| Formula | Space group | Functional | Centroid of the Bi-projected phonon DOS [cm^-1] | Centroid of the Co-projected phonon DOS [cm^-1] | Centroid of the P-projected phonon DOS [cm^-1] | Centroid of the O-projected phonon DOS [cm^-1] |
|---|---|---|---|---|---|---|
| BiCoO(PO₄) | P2₁/c, monoclinic | r2SCAN+U | 107 | 201 | 630 | 474 |